With r²SCAN+rVV10, we obtain for trigonal CsCaTbBr6 in P-31c (remark: 4f levels left out) a calculated band gap E_g of 5.17 eV.